amorphous Ga-Zn oxide (Ga:Zn = 1:1), O atom (neighbours Ga at 1.80 Å (which has 4 O), Ga at 1.86 Å (4 O), Zn at 2.00 Å (4 O); 2.24 Å from the defect) at an O vacancy (charge +1; the missing O was bonded to 1 Ga and 2 Zn; nearest metals Zn at 1.6 Å, Zn at 2.0 Å, Ga at 2.8 Å, Ga at 3.2 Å and Ga at 3.4 Å) | LAK on r2SCAN geometries (remark: not checked against measurements; a learned potential made the glass; this form is never the stable one in HSE06) | oxygen-17 isotropic hyperfine coupling (HFC): -54.0 MHz | ¹⁷O hyperfine principal value (smallest in magnitude): -46.7 MHz | principal value of A(¹⁷O) with the second-largest magnitude: -46.9 MHz | principal ¹⁷O hyperfine coupling constant of largest magnitude: -68.3 MHz
amorphous InGaO_x (In/Ga = 3/1), O atom (neighbours Ga at 1.84 Å (which has 3 O), Ga at 1.92 Å (4 O), In at 2.26 Å (6 O); 2.2 Å from the defect) at an O vacancy (charge +1; the missing O was bonded to 1 In and 2 Ga; nearest metals Ga at 1.7 Å, In at 2.1 Å, Ga at 2.1 Å, Ga at 3.2 Å and In at 3.2 Å) | r2SCAN meta-GGA (remark: not checked against measurements; a learned potential made the glass; this form is never the stable one in HSE06) | oxygen-17 isotropic hyperfine coupling (HFC): -50.1 MHz | ¹⁷O hyperfine principal value (smallest in magnitude): -37.4 MHz | principal value of A(¹⁷O) with the second-largest magnitude: -37.8 MHz | principal ¹⁷O hyperfine coupling constant of largest magnitude: -75.1 MHz
amorphous Ga2O3, O atom (neighbours Ga at 1.86 Å (which has 4 O), Ga at 1.89 Å (4 O), Ga at 1.93 Å (4 O); 1.45 Å from the defect) at an O vacancy (charge +1; the missing O was bonded to 3 Ga; nearest metals Ga at 1.7 Å, Ga at 1.8 Å, Ga at 2.1 Å, Ga at 3.1 Å and Ga at 3.1 Å) | LAK on r2SCAN geometries (remark: not checked against measurements; a learned potential made the glass; this form is never the stable one in HSE06) | oxygen-17 isotropic hyperfine coupling (HFC): -153 MHz | ¹⁷O hyperfine principal value (smallest in magnitude): -140 MHz | principal value of A(¹⁷O) with the second-largest magnitude: -140 MHz | principal ¹⁷O hyperfine coupling constant of largest magnitude: -178 MHz
amorphous In-Ga-Zn oxide (In:Ga:Zn = 1:2:1), O atom (neighbours Ga at 1.82 Å (which has 4 O), Zn at 1.89 Å (4 O), In at 2.04 Å (3 O); 3.11 Å from the defect) at an O vacancy (charge +1; the missing O was bonded to 1 In, 1 Ga and 1 Zn; nearest metals In at 1.9 Å, Zn at 2.0 Å, Ga at 2.6 Å, Ga at 3.7 Å and Ga at 3.9 Å) | HSE06 on r2SCAN geometries (remark: not checked against measurements; a learned potential made the glass; this form is never the stable one in HSE06) | oxygen-17 isotropic hyperfine coupling (HFC): -42.4 MHz | ¹⁷O hyperfine principal value (smallest in magnitude): -31.1 MHz | principal value of A(¹⁷O) with the second-largest magnitude: -31.6 MHz | principal ¹⁷O hyperfine coupling constant of largest magnitude: -64.5 MHz
amorphous mixed oxide of indium, gallium and zinc in the atomic proportions 2:3:1, O atom (neighbours Ga at 1.88 Å (which has 4 O), Zn at 2.12 Å (4 O), In at 2.19 Å (5 O), In at 2.25 Å (4 O); 3.18 Å from the defect) at an O vacancy (charge +1; the missing O was bonded to 2 In and 1 Ga; nearest metals In at 2.3 Å, In at 2.4 Å, Ga at 2.9 Å, In at 3.0 Å and Zn at 3.4 Å) | HSE06 on r2SCAN geometries (remark: not checked against measurements; a learned potential made the glass; it may ionize in a larger cell; this form is never the stable one in HSE06) | oxygen-17 isotropic hyperfine coupling (HFC): -112 MHz | ¹⁷O hyperfine principal value (smallest in magnitude): -100 MHz | principal value of A(¹⁷O) with the second-largest magnitude: -101 MHz | principal ¹⁷O hyperfine coupling constant of largest magnitude: -134 MHz
amorphous GaZnO_x (Ga/Zn = 1/2), O atom (neighbours Ga at 1.86 Å (which has 4 O), Zn at 1.99 Å (4 O), Zn at 2.08 Å (4 O), Zn at 2.15 Å (3 O); 3.47 Å from the defect) at an O vacancy (charge +1; the missing O was bonded to 4 Zn; nearest metals Zn at 1.8 Å, Zn at 2.4 Å, Zn at 2.5 Å, Zn at 2.5 Å and Ga at 3.2 Å) | HSE06 on r2SCAN geometries (remark: not checked against measurements; a learned potential made the glass; this form is never the stable one in HSE06) | oxygen-17 isotropic hyperfine coupling (HFC): -63.7 MHz | ¹⁷O hyperfine principal value (smallest in magnitude): -57.8 MHz | principal value of A(¹⁷O) with the second-largest magnitude: -57.9 MHz | principal ¹⁷O hyperfine coupling constant of largest magnitude: -75.4 MHz
reduced-density amorphous InGaZnO4 (ρ = 4.75 g cm⁻³), O atom (neighbours Ga at 1.84 Å (which has 4 O), Ga at 1.88 Å (3 O), Ga at 1.94 Å (4 O); 2.72 Å from the defect) at an O vacancy (charge +1; the missing O was bonded to 2 In and 1 Ga; nearest metals Ga at 1.8 Å, In at 2.3 Å, In at 2.6 Å, Zn at 2.7 Å and Ga at 3.1 Å) | r2SCAN meta-GGA (remark: not checked against measurements; a learned potential made the glass; this form is never the stable one in HSE06) | oxygen-17 isotropic hyperfine coupling (HFC): -61.4 MHz | ¹⁷O hyperfine principal value (smallest in magnitude): -50.2 MHz | principal value of A(¹⁷O) with the second-largest magnitude: -50.7 MHz | principal ¹⁷O hyperfine coupling constant of largest magnitude: -83.4 MHz
amorphous InGaO_x (In/Ga = 1/1), O atom (neighbours In at 2.04 Å (which has 3 O), In at 2.07 Å (5 O), In at 2.10 Å (6 O); 2.98 Å from the defect) at an O vacancy holding one H (charge 0; as H on metal; the missing O was bonded to 1 In and 2 Ga; nearest metals In at 1.6 Å, Ga at 2.0 Å, Ga at 2.7 Å, Ga at 3.5 Å and In at 3.7 Å) | HSE06 on r2SCAN geometries (remark: not checked against measurements; a learned potential made the glass; this form is never the stable one in HSE06) | oxygen-17 isotropic hyperfine coupling (HFC): -39.7 MHz | ¹⁷O hyperfine principal value (smallest in magnitude): -27.1 MHz | principal value of A(¹⁷O) with the second-largest magnitude: -27.4 MHz | principal ¹⁷O hyperfine coupling constant of largest magnitude: -64.5 MHz
amorphous In-Zn oxide (In:Zn = 1:3), O atom (neighbours Zn at 1.91 Å (which has 4 O), Zn at 1.92 Å (3 O), Zn at 1.98 Å (4 O), Zn at 2.03 Å (4 O); 2.33 Å from the defect) with the most spin in its sphere at an O vacancy holding two H (charge +1; as two H on metals; the missing O was bonded to 1 In and 3 Zn; nearest metals In at 1.9 Å, Zn at 2.1 Å, Zn at 2.2 Å, Zn at 2.4 Å and In at 3.3 Å) | LAK on r2SCAN geometries (remark: a learned potential made the glass; the structure isn't a minimum in HSE06; this form is never the stable one in HSE06) | oxygen-17 isotropic hyperfine coupling (HFC): -46.0 MHz | ¹⁷O hyperfine principal value (smallest in magnitude): -6.0 MHz | principal value of A(¹⁷O) with the second-largest magnitude: -6.0 MHz | principal ¹⁷O hyperfine coupling constant of largest magnitude: -125 MHz
amorphous In-Zn oxide (In:Zn = 2:1), O atom (neighbours In at 2.13 Å (which has 4 O), In at 2.14 Å (5 O), In at 2.20 Å (6 O), In at 2.23 Å (6 O); 3.53 Å from the defect) at an O vacancy holding one H (charge 0; as H on metal; the missing O was bonded to 2 In and 1 Zn; nearest metals In at 2.0 Å, In at 2.0 Å, Zn at 3.0 Å, Zn at 3.3 Å and In at 3.7 Å) | LAK on r2SCAN geometries (remark: not checked against measurements; a learned potential made the glass; it may ionize in a larger cell; this form is never the stable one in HSE06) | oxygen-17 isotropic hyperfine coupling (HFC): -45.6 MHz | ¹⁷O hyperfine principal value (smallest in magnitude): -35.5 MHz | principal value of A(¹⁷O) with the second-largest magnitude: -35.9 MHz | principal ¹⁷O hyperfine coupling constant of largest magnitude: -65.4 MHz
amorphous InGaO_x (In/Ga = 2/1), O atom (neighbours Ga at 1.95 Å (which has 4 O), In at 2.11 Å (5 O), In at 2.21 Å (5 O), In at 2.35 Å (6 O); 2.15 Å from the defect) at an O vacancy (charge +1; the missing O was bonded to 4 In; nearest metals In at 2.1 Å, In at 2.2 Å, In at 2.4 Å, In at 2.5 Å and Ga at 3.4 Å) | r2SCAN meta-GGA (remark: not checked against measurements; a learned potential made the glass; it may ionize in a larger cell; this form is never the stable one in HSE06) | oxygen-17 isotropic hyperfine coupling (HFC): -68.7 MHz | ¹⁷O hyperfine principal value (smallest in magnitude): -62.0 MHz | principal value of A(¹⁷O) with the second-largest magnitude: -62.8 MHz | principal ¹⁷O hyperfine coupling constant of largest magnitude: -81.3 MHz
amorphous mixed oxide of indium, gallium and zinc in the atomic proportions 4:2:3, O atom (neighbours Ga at 1.87 Å (which has 3 O), Zn at 1.97 Å (4 O), Zn at 2.01 Å (4 O), In at 2.44 Å (6 O); 2.86 Å from the defect) at an O vacancy (charge +1; the missing O was bonded to 1 In, 1 Ga and 1 Zn; nearest metals Ga at 1.7 Å, In at 2.3 Å, Zn at 2.4 Å, In at 2.9 Å and Zn at 3.2 Å) | LAK on r2SCAN geometries (remark: not checked against measurements; a learned potential made the glass; it may ionize in a larger cell; this form is never the stable one in HSE06) | oxygen-17 isotropic hyperfine coupling (HFC): -43.2 MHz | ¹⁷O hyperfine principal value (smallest in magnitude): -33.1 MHz | principal value of A(¹⁷O) with the second-largest magnitude: -33.5 MHz | principal ¹⁷O hyperfine coupling constant of largest magnitude: -62.9 MHz
amorphous GaZnO_x (Ga/Zn = 2/1), O atom (neighbours Zn at 1.93 Å (which has 4 O), Ga at 1.96 Å (4 O), Zn at 2.04 Å (4 O), Zn at 2.19 Å (5 O); 3.26 Å from the defect) at an O vacancy (charge +1; the missing O was bonded to 1 Ga and 2 Zn; nearest metals Zn at 1.5 Å, Ga at 2.0 Å, Zn at 2.8 Å, Ga at 3.0 Å and Zn at 3.1 Å) | LAK on r2SCAN geometries (remark: not checked against measurements; a learned potential made the glass; this form is never the stable one in HSE06) | oxygen-17 isotropic hyperfine coupling (HFC): -35.2 MHz | ¹⁷O hyperfine principal value (smallest in magnitude): -24.6 MHz | principal value of A(¹⁷O) with the second-largest magnitude: -24.7 MHz | principal ¹⁷O hyperfine coupling constant of largest magnitude: -56.4 MHz
amorphous InZnO_x (In/Zn = 1/2), O atom (neighbours Zn at 1.96 Å (which has 4 O), In at 2.13 Å (5 O), Zn at 2.18 Å (5 O), In at 2.20 Å (5 O); 2.79 Å from the defect) at an O vacancy (charge +1; the missing O was bonded to 3 In and 2 Zn; nearest metals Zn at 1.8 Å, In at 2.2 Å, In at 2.4 Å, Zn at 2.5 Å and In at 2.7 Å) | LAK on r2SCAN geometries (remark: not checked against measurements; a learned potential made the glass; it may ionize in a larger cell; this form is never the stable one in HSE06) | oxygen-17 isotropic hyperfine coupling (HFC): -43.8 MHz | ¹⁷O hyperfine principal value (smallest in magnitude): -37.2 MHz | principal value of A(¹⁷O) with the second-largest magnitude: -37.3 MHz | principal ¹⁷O hyperfine coupling constant of largest magnitude: -56.8 MHz
amorphous In-Ga-Zn oxide (In:Ga:Zn = 4:1:1), O atom (neighbours In at 2.07 Å (which has 6 O), In at 2.16 Å (4 O), In at 2.28 Å (6 O), In at 2.51 Å (6 O); 3.25 Å from the defect) at an O vacancy (charge +1; the missing O was bonded to 2 In and 1 Ga; nearest metals In at 1.9 Å, In at 2.0 Å, Ga at 2.8 Å, In at 3.2 Å and In at 4.0 Å) | LAK on r2SCAN geometries (remark: not checked against measurements; a learned potential made the glass; it may ionize in a larger cell; this form is never the stable one in HSE06) | oxygen-17 isotropic hyperfine coupling (HFC): -37.3 MHz | ¹⁷O hyperfine principal value (smallest in magnitude): -29.6 MHz | principal value of A(¹⁷O) with the second-largest magnitude: -29.9 MHz | principal ¹⁷O hyperfine coupling constant of largest magnitude: -52.4 MHz
amorphous In-Ga-Zn oxide (In:Ga:Zn = 2:1:1), O atom (neighbours Ga at 1.85 Å (which has 3 O), Ga at 1.87 Å (4 O), In at 2.45 Å (5 O); 2.32 Å from the defect) at an O vacancy holding one H (charge 0; as H on metal; the missing O was bonded to 3 In and 1 Ga; nearest metals In at 1.8 Å, In at 2.4 Å, Ga at 2.5 Å, In at 3.5 Å and In at 3.6 Å) | HSE06 on r2SCAN geometries (remark: not checked against measurements; a learned potential made the glass; this form is never the stable one in HSE06) | oxygen-17 isotropic hyperfine coupling (HFC): -31.0 MHz | ¹⁷O hyperfine principal value (smallest in magnitude): -15.7 MHz | principal value of A(¹⁷O) with the second-largest magnitude: -16.2 MHz | principal ¹⁷O hyperfine coupling constant of largest magnitude: -61.1 MHz
amorphous mixed oxide of indium, gallium and zinc in the atomic proportions 1:1:4, O atom (neighbours Ga at 1.81 Å (which has 3 O), Zn at 2.02 Å (5 O), In at 2.14 Å (5 O); 2.98 Å from the defect) at an O vacancy (charge +1; the missing O was bonded to 2 Ga and 1 Zn; nearest metals Ga at 1.6 Å, Zn at 1.8 Å, Ga at 2.0 Å, Ga at 3.3 Å and Ga at 3.4 Å) | HSE06 on r2SCAN geometries (remark: not checked against measurements; a learned potential made the glass; it may ionize in a larger cell; this form is never the stable one in HSE06) | oxygen-17 isotropic hyperfine coupling (HFC): -34.0 MHz | ¹⁷O hyperfine principal value (smallest in magnitude): -21.2 MHz | principal value of A(¹⁷O) with the second-largest magnitude: -21.5 MHz | principal ¹⁷O hyperfine coupling constant of largest magnitude: -59.4 MHz
amorphous mixed oxide of indium, gallium and zinc in the atomic proportions 3:2:1, O atom (neighbours Ga at 1.86 Å (which has 3 O), In at 2.05 Å (6 O), In at 2.26 Å (6 O); 3.06 Å from the defect) at an O vacancy holding two H (charge +1; as H2; the missing O was bonded to 2 In, 1 Ga and 1 Zn; nearest metals Ga at 2.0 Å, Zn at 2.6 Å, In at 2.8 Å, In at 3.1 Å and In at 3.6 Å) | HSE06 on r2SCAN geometries (remark: not checked against measurements; a learned potential made the glass; it may ionize in a larger cell; this form is never the stable one in HSE06) | oxygen-17 isotropic hyperfine coupling (HFC): -74.7 MHz | ¹⁷O hyperfine principal value (smallest in magnitude): -65.1 MHz | principal value of A(¹⁷O) with the second-largest magnitude: -65.6 MHz | principal ¹⁷O hyperfine coupling constant of largest magnitude: -93.5 MHz
amorphous In-Ga oxide (In:Ga = 1:5), O atom (neighbours Ga at 1.82 Å (which has 4 O), Ga at 1.85 Å (4 O), In at 2.10 Å (4 O); 2.69 Å from the defect) at an O vacancy holding one H (charge 0; as H on metal; the missing O was bonded to 1 In and 2 Ga; nearest metals Ga at 1.8 Å, In at 2.1 Å, Ga at 2.7 Å, Ga at 3.5 Å and Ga at 3.6 Å) | LAK on r2SCAN geometries (remark: not checked against measurements; a learned potential made the glass; it may ionize in a larger cell; this form is never the stable one in HSE06) | oxygen-17 isotropic hyperfine coupling (HFC): -121 MHz | ¹⁷O hyperfine principal value (smallest in magnitude): -112 MHz | principal value of A(¹⁷O) with the second-largest magnitude: -112 MHz | principal ¹⁷O hyperfine coupling constant of largest magnitude: -137 MHz
amorphous GaZnO_x (Ga/Zn = 5/1), O atom (neighbours Ga at 1.80 Å (which has 4 O), Ga at 1.83 Å (3 O); 2.41 Å from the defect) at an O vacancy (charge +1; the missing O was bonded to 3 Ga; nearest metals Ga at 1.8 Å, Ga at 2.1 Å, Ga at 2.6 Å, Ga at 3.1 Å and Ga at 3.1 Å) | HSE06 on r2SCAN geometries (remark: not checked against measurements; a learned potential made the glass; this form is never the stable one in HSE06) | oxygen-17 isotropic hyperfine coupling (HFC): -67.0 MHz | ¹⁷O hyperfine principal value (smallest in magnitude): -49.0 MHz | principal value of A(¹⁷O) with the second-largest magnitude: -50.0 MHz | principal ¹⁷O hyperfine coupling constant of largest magnitude: -102 MHz
amorphous InZnO_x (In/Zn = 5/1), O atom (neighbours In at 2.04 Å (which has 5 O), In at 2.07 Å (3 O), In at 2.13 Å (5 O); 2.86 Å from the defect) at an O vacancy (charge +1; the missing O was bonded to 1 In and 2 Zn; nearest metals In at 1.7 Å, Zn at 2.1 Å, Zn at 2.7 Å, In at 3.6 Å and In at 3.6 Å) | LAK on r2SCAN geometries (remark: not checked against measurements; a learned potential made the glass; this form is never the stable one in HSE06) | oxygen-17 isotropic hyperfine coupling (HFC): -41.4 MHz | ¹⁷O hyperfine principal value (smallest in magnitude): -31.5 MHz | principal value of A(¹⁷O) with the second-largest magnitude: -31.9 MHz | principal ¹⁷O hyperfine coupling constant of largest magnitude: -60.9 MHz
amorphous mixed oxide of indium, gallium and zinc in the atomic proportions 1:4:1, O atom (neighbours Ga at 1.92 Å (which has 5 O), Ga at 1.95 Å (3 O), In at 2.19 Å (5 O); 2.67 Å from the defect) at an O vacancy (charge +1; the missing O was bonded to 3 Ga; nearest metals Ga at 1.8 Å, Ga at 2.4 Å, Ga at 2.8 Å, Ga at 2.9 Å and Ga at 3.1 Å) | r2SCAN meta-GGA (remark: not checked against measurements; a learned potential made the glass; this form is never the stable one in HSE06) | oxygen-17 isotropic hyperfine coupling (HFC): -57.7 MHz | ¹⁷O hyperfine principal value (smallest in magnitude): -47.0 MHz | principal value of A(¹⁷O) with the second-largest magnitude: -47.3 MHz | principal ¹⁷O hyperfine coupling constant of largest magnitude: -78.7 MHz
amorphous InZnO_x (In/Zn = 1/1), O atom (neighbours Zn at 2.14 Å (which has 4 O), In at 2.22 Å (5 O), In at 2.26 Å (6 O), In at 2.28 Å (6 O); 3.08 Å from the defect) at an O vacancy (charge +1; the missing O was bonded to 4 In; nearest metals In at 1.9 Å, In at 2.2 Å, In at 2.7 Å, In at 2.7 Å and Zn at 3.1 Å) | r2SCAN meta-GGA (remark: not checked against measurements; a learned potential made the glass; it may ionize in a larger cell; this form is never the stable one in HSE06) | oxygen-17 isotropic hyperfine coupling (HFC): -43.8 MHz | ¹⁷O hyperfine principal value (smallest in magnitude): -35.2 MHz | principal value of A(¹⁷O) with the second-largest magnitude: -35.3 MHz | principal ¹⁷O hyperfine coupling constant of largest magnitude: -61.1 MHz
amorphous GaZnO_x (Ga/Zn = 1/5), O atom (neighbours Zn at 1.96 Å (which has 4 O), Zn at 1.98 Å (4 O), Zn at 1.99 Å (3 O), Zn at 2.09 Å (4 O); 3.19 Å from the defect) at an O vacancy holding one H (charge 0; as H on metal; the missing O was bonded to 5 Zn; nearest metals Zn at 2.0 Å, Zn at 2.2 Å, Zn at 2.2 Å, Zn at 2.4 Å and Zn at 2.4 Å) | LAK on r2SCAN geometries (remark: not checked against measurements; a learned potential made the glass; it may ionize in a larger cell; this form is never the stable one in HSE06) | oxygen-17 isotropic hyperfine coupling (HFC): -42.3 MHz | ¹⁷O hyperfine principal value (smallest in magnitude): -36.8 MHz | principal value of A(¹⁷O) with the second-largest magnitude: -36.9 MHz | principal ¹⁷O hyperfine coupling constant of largest magnitude: -53.3 MHz